Crystal  Symmetry  Case  Functional  Remark  Result
AlCoPtNi  Pmmm  -2% uniaxial strain along [001]  EAM (force field)  -  energy relative to the unstrained cell 0.875 meV/atom; uniaxial stress, positive in tension -1.030 GPa
TiCrN2  P4/mmm  +2.4% biaxial strain in the (110) plane, other dimensions held  PBEsol  doubtful  energy relative to the unstrained cell 21.00 meV/atom
trigonal B1 Ga1 P2  P3m1  (0001) biaxial strain, ε = -1.6%  PBE+D3(BJ)  -  energy relative to the unstrained cell 6.746 meV/atom; mean in-plane stress, positive in tension -4.140 GPa
monoclinic ordered NbAs₀.₅P₀.₅  Pc  (001) biaxial strain, ε = -3%  PBEsol  -  energy relative to the unstrained cell 33.02 meV/atom; mean in-plane stress, positive in tension -10.99 GPa
trigonal As1 In3 N1 Sb1  P3m1  (0001) biaxial strain, ε = +1.6%  PW91  doubtful: it includes the strain energy of another functional's geometry  energy relative to the unstrained cell -4.866 meV/atom
monoclinic O9 Pb3 Sn1 Ti2  Cm  under +1.5% shear between [001] and [010]  r2SCAN  -  energy relative to the unstrained cell 0.640 meV/atom; shear stress 1.317 GPa
trigonal La1 Lu1 O3  P3m1  +1.6% axial strain in the [0001] direction  PBE  -  energy relative to the unstrained cell 1.111 meV/atom; uniaxial stress, positive in tension 1.692 GPa
rutile SnO₂  P4₂/mnm  (001) plane strained biaxially by +2%, remaining dimensions unchanged  rigid-ion Morse (force field)  -  energy relative to the unstrained cell 13.81 meV/atom; mean in-plane stress, positive in tension 8.766 GPa